According to rev-vdW-DF2, the dissociation step *CCHC(C)CO → *CCHCC + *CO on the (10-11) facet of Ru (remark: not checked against measurements) has a reaction energy (each species adsorbed separately) of -0.64 eV.
At the r2SCAN+rVV10 level, the reaction H* + H* → H2(g) (recombinative desorption) with one atom from each of two neighbouring top atoms that aren't dimerised (GeH-H and GeH-H) on Si(001)-(2×1)-H surface (2.36 nm² surface cell) (remark: not checked against measurements) shows a reaction energy (to the separated products) of -0.08 eV, a reaction energy (to the adsorbed products, before desorption) of -0.10 eV and a desorption energy of the gaseous product of 0.01 eV.
According to RPBE//r2SCAN+rVV10, the reaction PhSH → SH* + C6H5* (PhSH = benzenethiol) on pristine Cu(111) (0.88 nm² supercell) (remark: not checked against measurements) has a reaction energy (from the separated reactants to the adsorbed products) of 0.64 eV.
At the RPBE//rev-vdW-DF2 level, the reaction SiH2I* → SiHI* + H* on Si-terminated ZrSi2(021) (axes c < a < b) (remark: not checked against measurements) shows a reaction energy (each species adsorbed separately) of -0.34 eV.
According to r2SCAN+rVV10, the reaction Ru(C6H6)(chd) → Ru(C6H6)* + chd (Ru(C6H6)(chd) = (benzene)(1,3-cyclohexadiene)ruthenium) at a full inhibitor layer of acetic acid (bound by AcOH + NH2* → C2H3O2* + NH3; 4.3 per nm²), less one molecule per cell, on amorphous Si3N4 with 4.3 NH2 and 4.3 NH per nm² (1.16 nm² cell) (remark: not checked against measurements; its edge-sharing tetrahedra may be unusually reactive; one patch of a glass that a learned potential made; the slab has a lower form) has a reaction energy (from the separated reactants to the separated products) of 1.91 eV.
According to rev-vdW-DF2, the ligand-loss step Al(CH$_{3}$CH(CH$_{2}$)CH$_{3}$)3Br(ad) → Al(CH$_{3}$CH(CH$_{2}$)CH$_{3}$)2Br(ad) + CH$_{3}$CH(CH$_{2}$)CH$_{3}$(ad) on the Al/Sc-terminated Al$_{3}$Sc(111) slab (remark: this method puts whole depositions too far uphill) has a reaction energy (each species adsorbed separately) of -0.62 eV.
At the rev-vdW-DF2 level, the elementary step SiSiSi* + * → Si$_{2}$* + Si* on Mo(321) (remark: not checked against measurements; an adsorbate's atoms are at most weakly bonded to each other) shows a reaction energy (each species adsorbed separately) of -0.11 eV.
According to r2SCAN+rVV10, the reaction Al-O + HBr → Al-Br + H-O of one molecule with one Al-O bond in non-crystalline Al$_{2}$O$_{3}$ (one bond chosen as representative, 1.79 Å long, coordination 4 O at the attacked Al and 3 Al at the leaving O, angles to the bond at that O 125° and 134°) (remark: this method missed its lab check on reaction energies; a learned potential made the glass; other bonds change too; the search is unsure in glasses with a metal; the molecule falls apart with no barrier) has a reaction energy (from the free gas and the empty glass, negative if favourable) of 3.19 eV.